Computed values

crystal & space group & functional & remark & result \\
\hline
CdZnGe2O6 & C2/c & DFT (PBEsol) & - & isotropic shear modulus μ (Hill approximation) 35.79 GPa; Hill Young's modulus E$_{H}$ 93.95 GPa; polycrystalline Poisson's ratio ν (Hill average) 0.313; aggregate compressional wave velocity V$_{P}$ 4.966 km/s; polycrystalline shear wave velocity 2.593 km/s \\
GaAlSrS$_{4}$ & I222 & DFT (r2SCAN) & - & isotropic shear modulus μ (Hill approximation) 25.31 GPa; Hill Young's modulus E$_{H}$ 62.66 GPa; mixing enthalpy with respect to I422 SrAl$_{2}$S$_{4}$ and I422 SrGa$_{2}$S$_{4}$ 1.346 meV atom⁻¹; polycrystalline Poisson's ratio ν (Hill average) 0.238; aggregate compressional wave velocity V$_{P}$ 4.847 km/s; polycrystalline shear wave velocity 2.843 km/s \\
Mo$_{2}$Ti$_{3}$HfC$_{4}$N$_{2}$ & C2 & MACE-MPA-0 (machine-learned potential) & - & isotropic shear modulus μ (Hill approximation) 155.2 GPa; Hill Young's modulus E$_{H}$ 390.6 GPa; Γ-point frequency of the computational cell's topmost phonon branch 696.2 1/cm; polycrystalline Poisson's ratio ν (Hill average) 0.259; aggregate compressional wave velocity V$_{P}$ 7.815 km/s; polycrystalline shear wave velocity 4.459 km/s \\
K$_{2}$SSb$_{2}$Se$_{2}$Te & P1 & PET-OMat-S (machine-learned potential) & - & isotropic shear modulus μ (Hill approximation) 6.92 GPa; Hill Young's modulus E$_{H}$ 17.57 GPa; Γ-point frequency of the computational cell's topmost phonon branch 317.1 1/cm; mixing enthalpy with respect to P1 K$_{2}$Sb$_{2}$SSe$_{3}$ and P1 K$_{2}$Sb$_{2}$STe$_{3}$ -0.811 meV atom⁻¹; polycrystalline Poisson's ratio ν (Hill average) 0.269; aggregate compressional wave velocity V$_{P}$ 2.436 km/s \\
Ti12FeCo3 & C2/m & EAM (force field) & - & isotropic shear modulus μ (Hill approximation) 30.87 GPa; Hill Young's modulus E$_{H}$ 85.34 GPa; Γ-point frequency of the computational cell's topmost phonon branch 328.5 1/cm; polycrystalline Poisson's ratio ν (Hill average) 0.382; aggregate compressional wave velocity V$_{P}$ 5.559 km/s; polycrystalline shear wave velocity 2.429 km/s \\
BiTa$_{3}$K$_{4}$O$_{12}$ & Im$\bar{3}$m & MACE-MPA-0 (machine-learned potential) & - & isotropic shear modulus μ (Hill approximation) 98.73 GPa; Hill Young's modulus E$_{H}$ 242.7 GPa; elastic constant C$_{11}$ 330.5 GPa; elastic constant C$_{12}$ 58.94 GPa; elastic constant C$_{44}$ 79.59 GPa; polycrystalline Poisson's ratio ν (Hill average) 0.229 \\
Hg$_{2}$Cd$_{3}$SeS$_{4}$ & Imm2 & PET-MAD-S 1.6 (machine-learned potential) & - & isotropic shear modulus μ (Hill approximation) 13.91 GPa; Hill Young's modulus E$_{H}$ 38.47 GPa; Γ-point frequency of the computational cell's topmost phonon branch 274.4 1/cm; mixing enthalpy with respect to Imm2 Cd$_{3}$Hg$_{2}$Se$_{5}$ and Imm2 Cd$_{3}$Hg$_{2}$S$_{5}$ 8.724 meV atom⁻¹; polycrystalline Poisson's ratio ν (Hill average) 0.383; aggregate compressional wave velocity V$_{P}$ 3.511 km/s \\
CoTiZrGe & Pmc2$_{1}$ & PET-OMat-S (machine-learned potential) & - & isotropic shear modulus μ (Hill approximation) 59.25 GPa; Hill Young's modulus E$_{H}$ 155.2 GPa; Γ-point frequency of the computational cell's topmost phonon branch 260.0 1/cm; polycrystalline Poisson's ratio ν (Hill average) 0.309; aggregate compressional wave velocity V$_{P}$ 5.606 km/s; polycrystalline shear wave velocity 2.945 km/s \\
CuAsF$_{5}$ & C2/c & SevenNet-0+D3(BJ) (machine-learned potential) & not the ground state & isotropic shear modulus μ (Hill approximation) 11.02 GPa; Hill Young's modulus E$_{H}$ 28.04 GPa; polycrystalline Poisson's ratio ν (Hill average) 0.272 \\
Zr$_{2}$PbBaO$_{6}$ & R3 & SevenNet-l3i5 (machine-learned potential) & - & isotropic shear modulus μ (Hill approximation) 29.72 GPa; Hill Young's modulus E$_{H}$ 77.67 GPa; Γ-point frequency of the computational cell's topmost phonon branch 624.8 1/cm; mixing enthalpy with respect to R$\bar{3}$ PbZrO$_{3}$ and R$\bar{3}$ BaZrO$_{3}$ -0.329 meV atom⁻¹; polycrystalline Poisson's ratio ν (Hill average) 0.307; aggregate compressional wave velocity V$_{P}$ 4.143 km/s \\
PtNi$_{3}$Rh$_{6}$Ir$_{4}$ & P1 & PET-OMat-S (machine-learned potential) & - & isotropic shear modulus μ (Hill approximation) 131.2 GPa; Hill Young's modulus E$_{H}$ 337.0 GPa; Γ-point frequency of the computational cell's topmost phonon branch 236.5 1/cm; mixing enthalpy with respect to C2/m Ir$_{2}$Rh$_{3}$Pt$_{2}$ and C2/m Ir$_{2}$Rh$_{3}$Ni$_{2}$ 2.061 meV atom⁻¹; polycrystalline Poisson's ratio ν (Hill average) 0.284; aggregate compressional wave velocity V$_{P}$ 5.342 km/s \\
Nb$_{8}$B$_{4}$Sn$_{2}$SeS & Imm2 & SevenNet-l3i5 (machine-learned potential) & - & isotropic shear modulus μ (Hill approximation) 46.49 GPa; Hill Young's modulus E$_{H}$ 122.3 GPa; Γ-point frequency of the computational cell's topmost phonon branch 577.1 1/cm; mixing enthalpy with respect to P$\bar{6}$m2 Nb$_{4}$B$_{2}$SnS and P$\bar{6}$m2 Nb$_{4}$B$_{2}$SnSe 5.367 meV atom⁻¹; polycrystalline Poisson's ratio ν (Hill average) 0.315; aggregate compressional wave velocity V$_{P}$ 4.804 km/s \\
K4NaAt5 & R-3m & PET-MAD-S 1.6 (machine-learned potential) & - & isotropic shear modulus μ (Hill approximation) 3.52 GPa; Hill Young's modulus E$_{H}$ 9.50 GPa; elastic constant C$_{11}$ 15.00 GPa; elastic constant C$_{12}$ 6.92 GPa; elastic constant C$_{13}$ 9.55 GPa; elastic constant C$_{33}$ 13.73 GPa \\
InCuAg$_{2}$S$_{4}$ & I$\bar{4}$ & PET-OMAD-S (machine-learned potential) & - & isotropic shear modulus μ (Hill approximation) 10.46 GPa; Hill Young's modulus E$_{H}$ 29.94 GPa; elastic constant C$_{11}$ 80.71 GPa; elastic constant C$_{12}$ 71.29 GPa; elastic constant C$_{13}$ 68.17 GPa; elastic constant C$_{33}$ 73.93 GPa \\
TaRu3Si2 & P4/mmm & PET-OMat-S (machine-learned potential) & - & isotropic shear modulus μ (Hill approximation) 91.44 GPa; Hill Young's modulus E$_{H}$ 243.6 GPa; elastic constant C$_{11}$ 413.3 GPa; elastic constant C$_{12}$ 140.7 GPa; elastic constant C$_{13}$ 174.5 GPa; elastic constant C$_{33}$ 365.1 GPa \\
GeBiTe$_{3}$ & P$\bar{3}$1m & PET-MAD-S 1.6+D3(BJ) (machine-learned potential) & - & isotropic shear modulus μ (Hill approximation) 13.27 GPa; Hill Young's modulus E$_{H}$ 33.68 GPa; elastic constant C$_{11}$ 57.85 GPa; elastic constant C$_{12}$ 18.61 GPa; elastic constant C$_{13}$ 13.42 GPa; elastic constant C$_{33}$ 27.77 GPa \\
Ag$_{5}$CuAs$_{2}$S$_{8}$ & C2 & PET-MAD-S 1.6 (machine-learned potential) & - & isotropic shear modulus μ (Hill approximation) 13.08 GPa; Hill Young's modulus E$_{H}$ 36.43 GPa; Γ-point frequency of the computational cell's topmost phonon branch 373.3 1/cm; mixing enthalpy with respect to I$\bar{4}$2m Cu$_{3}$AsS$_{4}$ and I$\bar{4}$2m Ag$_{3}$AsS$_{4}$ 1.329 meV atom⁻¹; polycrystalline Poisson's ratio ν (Hill average) 0.393; aggregate compressional wave velocity V$_{P}$ 3.936 km/s \\
PdCo$_{4}$ & R$\bar{3}$m & MEAM (force field) & - & isotropic shear modulus μ (Hill approximation) 90.74 GPa; Hill Young's modulus E$_{H}$ 239.1 GPa; elastic constant C$_{11}$ 335.0 GPa; elastic constant C$_{12}$ 154.8 GPa; elastic constant C$_{13}$ 151.1 GPa; elastic constant C$_{33}$ 384.0 GPa \\
Ga$_{2}$Ir$_{4}$Ca$_{4}$SiGe & I4mm & MACE-MPA-0 (machine-learned potential) & - & isotropic shear modulus μ (Hill approximation) 36.81 GPa; Hill Young's modulus E$_{H}$ 93.04 GPa; Γ-point frequency of the computational cell's topmost phonon branch 310.5 1/cm; mixing enthalpy with respect to P4mm Ca$_{2}$Ir$_{2}$GaSi and P4mm Ca$_{2}$Ir$_{2}$GaGe -2.136 meV atom⁻¹; polycrystalline Poisson's ratio ν (Hill average) 0.264; aggregate compressional wave velocity V$_{P}$ 3.844 km/s \\
NbTa$_{5}$Hf$_{2}$C$_{8}$ & R3m & PET-MAD-S 1.6 (machine-learned potential) & - & isotropic shear modulus μ (Hill approximation) 151.2 GPa; Hill Young's modulus E$_{H}$ 377.4 GPa; elastic constant C$_{11}$ 447.3 GPa; elastic constant C$_{12}$ 133.8 GPa; elastic constant C$_{13}$ 176.9 GPa; elastic constant C$_{33}$ 378.5 GPa \\
TaAs$_{2}$ & I4/mmm & PET-OMat-S (machine-learned potential) & - & isotropic shear modulus μ (Hill approximation) 81.25 GPa; Hill Young's modulus E$_{H}$ 200.3 GPa; elastic constant C$_{11}$ 243.0 GPa; elastic constant C$_{12}$ 70.74 GPa; elastic constant C$_{13}$ 76.52 GPa; elastic constant C$_{33}$ 195.1 GPa \\
ordered ZnSe$_{0.5}$Te$_{0.5}$ & I$\bar{4}$2d & Stillinger-Weber (force field) & - & isotropic shear modulus μ (Hill approximation) 31.97 GPa; Hill Young's modulus E$_{H}$ 83.94 GPa; elastic constant C$_{11}$ 106.5 GPa; elastic constant C$_{12}$ 56.67 GPa; elastic constant C$_{13}$ 59.15 GPa; elastic constant C$_{33}$ 109.4 GPa \\
Mo$_{2}$Nb$_{4}$ZrHfB$_{8}$ & P2/m & SevenNet-l3i5 (machine-learned potential) & - & isotropic shear modulus μ (Hill approximation) 109.4 GPa; Hill Young's modulus E$_{H}$ 282.1 GPa; Γ-point frequency of the computational cell's topmost phonon branch 658.3 1/cm; mixing enthalpy with respect to R$\bar{3}$m ZrNb$_{2}$MoB$_{4}$ and R$\bar{3}$m HfNb$_{2}$MoB$_{4}$ 0.483 meV atom⁻¹; polycrystalline Poisson's ratio ν (Hill average) 0.289; aggregate compressional wave velocity V$_{P}$ 6.998 km/s \\
chalcopyrite CdGeP2 & I-42d & SevenNet-0 (machine-learned potential) & - & isotropic shear modulus μ (Hill approximation) 20.54 GPa; Hill Young's modulus E$_{H}$ 55.40 GPa; elastic constant C$_{11}$ 85.57 GPa; elastic constant C$_{12}$ 51.87 GPa; elastic constant C$_{13}$ 49.78 GPa; elastic constant C$_{33}$ 75.99 GPa \\
Pd$_{3}$NiTiSc$_{3}$ & C2/c & PET-OMat-S (machine-learned potential) & - & isotropic shear modulus μ (Hill approximation) 32.33 GPa; Hill Young's modulus E$_{H}$ 88.66 GPa; Γ-point frequency of the computational cell's topmost phonon branch 275.8 1/cm; mixing enthalpy with respect to I4/mmm Sc$_{3}$TiPd$_{4}$ and I4/mmm Sc$_{3}$TiNi$_{4}$ 11.04 meV atom⁻¹; polycrystalline Poisson's ratio ν (Hill average) 0.371; aggregate compressional wave velocity V$_{P}$ 4.825 km/s \\
NiAsO$_{4}$ & I4$_{1}$md & MACE-MPA-0 (machine-learned potential) & doubtful: the cell is unstable against strain in DFT & isotropic shear modulus μ (Hill approximation) 69.44 GPa; Hill Young's modulus E$_{H}$ 183.1 GPa; elastic constant C$_{11}$ 316.5 GPa; elastic constant C$_{12}$ 13.06 GPa; elastic constant C$_{13}$ 135.9 GPa; elastic constant C$_{33}$ 360.6 GPa \\
BiSbSeTe$_{2}$ & R3m & PET-OMat-S+D3(BJ) (machine-learned potential) & - & isotropic shear modulus μ (Hill approximation) 18.18 GPa; Hill Young's modulus E$_{H}$ 46.51 GPa; elastic constant C$_{11}$ 68.09 GPa; elastic constant C$_{12}$ 21.72 GPa; elastic constant C$_{13}$ 27.18 GPa; elastic constant C$_{33}$ 38.16 GPa \\
Ga$_{2}$In$_{2}$S$_{3}$Se & Cm & SevenNet-0+D3(BJ) (machine-learned potential) & - & isotropic shear modulus μ (Hill approximation) 13.64 GPa; Hill Young's modulus E$_{H}$ 35.87 GPa; polycrystalline Poisson's ratio ν (Hill average) 0.315 \\
MoVTi$_{3}$C$_{5}$ & Cm & GFN1-xTB (tight binding) & - & isotropic shear modulus μ (Hill approximation) 132.7 GPa; Hill Young's modulus E$_{H}$ 339.9 GPa; Γ-point frequency of the computational cell's topmost phonon branch 609.2 1/cm; polycrystalline Poisson's ratio ν (Hill average) 0.280; aggregate compressional wave velocity V$_{P}$ 8.377 km/s; polycrystalline shear wave velocity 4.628 km/s \\
Ir$_{4}$ZrHf$_{3}$Ca$_{2}$ & C222 & SevenNet-0 (machine-learned potential) & - & isotropic shear modulus μ (Hill approximation) 22.37 GPa; Hill Young's modulus E$_{H}$ 63.09 GPa; Γ-point frequency of the computational cell's topmost phonon branch 177.6 1/cm; mixing enthalpy with respect to I4/mmm CaHf$_{2}$Ir$_{2}$ and I4/mmm CaZr$_{2}$Ir$_{2}$ -0.221 meV atom⁻¹; polycrystalline Poisson's ratio ν (Hill average) 0.410; aggregate compressional wave velocity V$_{P}$ 3.657 km/s \\
ilmenite-type ZnSiO$_{3}$ & - & SevenNet-0 (machine-learned potential) & - & isotropic shear modulus μ (Hill approximation) 52.79 GPa; Hill Young's modulus E$_{H}$ 144.3 GPa; elastic constant C$_{11}$ 388.4 GPa; elastic constant C$_{12}$ 159.6 GPa; elastic constant C$_{13}$ 81.60 GPa; elastic constant C$_{33}$ 259.1 GPa \\
In$_{4}$Cu$_{4}$Se$_{5}$S$_{3}$ & Imm2 & PET-MAD-S 1.6 (machine-learned potential) & - & isotropic shear modulus μ (Hill approximation) 22.41 GPa; Hill Young's modulus E$_{H}$ 60.05 GPa; Γ-point frequency of the computational cell's topmost phonon branch 293.6 1/cm; mixing enthalpy with respect to P$\bar{4}$m2 CuInS$_{2}$ and P$\bar{4}$m2 CuInSe$_{2}$ 6.651 meV atom⁻¹; polycrystalline Poisson's ratio ν (Hill average) 0.340; aggregate compressional wave velocity V$_{P}$ 4.144 km/s \\